When the Si_Al defect (site 2 of 4) in Al₂GaInP₄ in Cm (12.5% Si) is calculated with GGA-PBE, the length of lattice vector a is 14.65 Å, the unit-cell parameter b is 3.994 Å, the lattice constant c is 13.62 Å, the mean dopant–neighbour distance over the 4 closest atoms is 2.321 Å and the ΔV_atom/V_atom is -0.457 %.
We ran r²SCAN on the (100) facet of tetragonal potassium acid fluoride (10.9 Å film) and found that its ionisation energy is 8.68 eV.
When Ga₄In₂AsSb₅ in Pm is calculated with LDA (remark: doubtful), the DOS within ~0.4 eV of EF is 0.077 states/eV per atom.
When a sheet of Pt3Se4Te2 in P3m1 (1 layer) is calculated with r²SCAN (remark: doubtful: it includes the strain energy of another functional's geometry), the ΔEf is -0.39 eV per atom.
We ran LAK on Ti3CN2 in P-3m1 and found that its DOS within ~0.4 eV of EF is 0.359 states/eV per atom.
We ran PET-OMat-S (machine-learned potential) on the As_S defect (site 1 of 2) in Zn₃S₂Se in P2₁ (1 in 8) and found that its substitutional energy is 2.12 eV.
We ran PBE+D3(BJ) on MoWTa₂S₈ in Pmm2 and found that its DOS within ~0.4 eV of EF is 0.418 states/eV per atom.
When GaAl₄InN₆ in Pm is calculated with PET-MAD-S 1.6 (machine-learned potential), the volume is 11.4 Å³ per atom.
When the (101) surface of KFe2As2 in I4/mmm (7.1 Å film) is calculated with AM05, the DOS within ~0.2 eV of EF is 0.834 states/eV per atom, the electron spin polarization in an energy window around EF is -58.93 % and the maximum spin magnetic moment on a single atom is 2.281 Bohr magnetons.
When the (010) facet of GaAl₂As₃ in Imm2 (18.3 Å film) is calculated with RPBE, the calculated min. direct gap is 1.641 eV.
We ran r²SCAN on the (112̄0) facet of Ge₅Si₂C in P3m1 (5.6 Å film) (remark: doubtful) and found that its DOS within ~0.2 eV of EF is 0.205 states/eV per atom.
We ran GGA-PBEsol on Ni₃Nb in Pmmn and found that its DOS within ~0.4 eV of EF is 0.662 states/eV per atom.